Crystal, Symmetry, Case, Theory, Result
PtPdSi₂, "P2₁/m, #11", strained +0.75% in shear between [010] and [001], DFT-PBE, average distance from each atom to its closest neighbor 2.446 angstrom; minimum first-shell distance around Pd 2.443 angstrom; longest Pd bond length in the first coordination shell 2.920 angstrom
TaNbO₅, "P2₁/m, #11", "+3.6% (001) biaxial strain, out-of-plane dimension fixed", DFT-PBEsol, average distance from each atom to its closest neighbor 1.968 angstrom; minimum first-shell distance around Ta 1.955 angstrom; longest Ta bond length in the first coordination shell 2.127 angstrom